formula	case	method	remark	result
hydrogenated amorphous silicon carbonitride (SiCN:H) with 21% H (modelled as Si46N32C26H28)	reaction Si-N + NH3 → Si-NH2 + H-N of one molecule with one Si-N bond, at one 1.86 Å bond picked as typical, with the attacked Si bonded to 2 N and 2 C, and the leaving N to 3 Si at angles of 117° and 128° to the bond, with the molecule beside it, before it reacts	r²SCAN+rVV10	the glass is a bond-switching model; other bonds change too	Bader charge of the attacked Si 2.82 e; Bader charge of the leaving N -2.27 e; Bader charge of the molecule's N -1.30 e; Bader charge of the transferred H 0.46 e
second transition state of F⁻ attack on the ScN model cluster Sc(OH)2(H2O)-NHSc(OH)2(H2O) in aqueous solution (Sc–N cleavage pathway)	3 further explicit waters, etchant at 1 mol/L, a path on which the metal first binds the new group; at this point: Sc-N breaks and H transfer	ωB97M-V/SMD//B3LYP-D4	-	Sc-N Wiberg bond order (bond to the leaving group) 0.14; intrinsic atomic orbital charge on the central Sc 1.38 e; intrinsic atomic orbital charge on the leaving N -1.02 e
V_Ti in a-Ru50Ti50	mean over sites	PBEsol on r²SCAN geometries	not checked against measurements; a learned potential made the glass; only 1 site gave a value; sites were chosen for an easy hop of the host's atom	formation energy (against bulk Ti) 2.26 eV
Si-terminated MnP-type NiSi(001) with a flat, clean surface	cut with its top layer 0.93 Å above the next (Si) layer, primitive surface cell	r²SCAN + Boltzmann transport	this method missed its lab check on pure metals	diffuseness 1 - p of electron scattering (share of drift momentum lost, 0 if specular) 0.219; added resistivity times thickness per surface of a thick film (averaged over current directions) 3.87 μΩ cm nm; added resistivity times thickness per surface of a thick film (current along [010]) 6.01 μΩ cm nm; added resistivity times thickness per surface of a thick film (current along [100]) 1.72 μΩ cm nm; diffuseness 1 - p of electron scattering (share of drift momentum lost, 0 if specular) (before relaxation) 0.223; added resistivity times thickness per surface of a thick film (if it were fully diffuse) 17.67 μΩ cm nm
MFM capacitor at V = 0 (film: Pca21 ZrO2 (001), both electrodes: VN (111) with N termination)	8 cation planes thick, rock-salt VN strained to fit the film, abrupt single-domain model, polarization counted from cubic fluorite, planes counted from the interface that the polarization points away from	r²SCAN+rVV10	not checked against measurements; the electrode is strained by up to 5.0%; an electrode reconstructed	density of states at the Fermi level in cation plane 7 0.0019 per eV per cation; density of states at the Fermi level in cation plane 8 0.028 per eV per cation
amorphous Si3N4 with 4.3 NH2 and 4.3 NH per 100 Å² of surface	reaction N-H* + Ru(tmm)(CO)3 → N-Ru(CO)3(tmm·H)* (Ru(tmm)(CO)3 = tricarbonyl(trimethylenemethane)ruthenium) at a full inhibitor layer of butanoic acid (bound by nPrCOOH + NH2* → C4H7O2* + NH3; 4.3 per nm²), 1.16 nm² cell, gas at 10 Pa	transition-state theory on rev-vdW-DF2//r²SCAN+rVV10	not checked against measurements; from a constrained structure, not a true saddle; its edge-sharing tetrahedra may be unusually reactive; one patch of a glass that a learned potential made; the slab has a lower form; the true top may be higher; with estimated vibrations	log10 of the rate constant of the reaction from the adsorbed state in s⁻¹ (250 °C) -12.3
Cl on O's site in a stack of amorphous Al2O3 between W(110) electrodes with 6.2 more O per nm²	1.8 Å from the electrode's outer plane at interface 1, at a site bonded to 1 Al + 3 W, 8.8×10¹³ per cm²	HSE06 hybrid DFT	one site in one model; the defect moves or rebonds away from this site; unstable Bader basins	number of Bader electrons that the electrode gains from the defect 0.68; Bader charge of the Cl atom -0.72 e
the reaction CH3CHO* → CH3CO* + H* on Ru(10-15)	-	rev-vdW-DF2	-	C-H distance in the transition state (breaking bond) 1.53 Å; magnitude of the transition state's imaginary frequency (rigid slab) 550 cm-1; net Bader charge on the adsorbate in the transition state -0.40 e; zero-point correction to the forward barrier -0.10 eV